Computed values

crystal; symmetry; functional; shear modulus [GPa]; Young's modulus [GPa]
Pd6B; C2/c; r2SCAN; 42; 116
FeGa₃; P4₂/mnm, tetragonal; r2SCAN; 75; 186
Sc₃RhSi₃; Pnma, orthorhombic; r2SCAN; 82; 202
LaCu₂Ga₂; P4/nmm, tetragonal; r2SCAN+rVV10; 38; 101
Gd6Zn23; Fm-3m; PBEsol; 45; 115
Er₂MgTe₄; Fd3̄m, cubic; r2SCAN+rVV10; 15; 41
Y₄Ga₂O₉; P2₁/c, monoclinic; r2SCAN; 63; 163
HfNi₄P₂; P4₂/mnm, tetragonal; r2SCAN; 87; 230